First-principles data

Compound  System  Method  Remark  Core-level Ru 3d5/2 binding-energy shift (relative to the substrate's own line) [eV]  Initial-state part of the Ru 3d5/2 shift (relative to the substrate's own line) [eV]  Final-state (screening) part of the Ru 3d5/2 shift (relative to the substrate's own line) [eV]
bare, unpassivated (110) RuAl  surface Ru atom (bonded to H, 6 Al and 4 Ru; level with the adsorbate-free surface's top heavy atom; one of 2 alike) beside reacted SiH3Cl (split into SiH (on Ru), 2 × H (on Ru) and Cl (on Al and Ru)), θ = 1.00 nm⁻²  r2SCAN ΔSCF on r2SCAN+rVV10 geometries  its lab check passed, but had no case like this; other products may be lower  -0.06  0.06  -0.12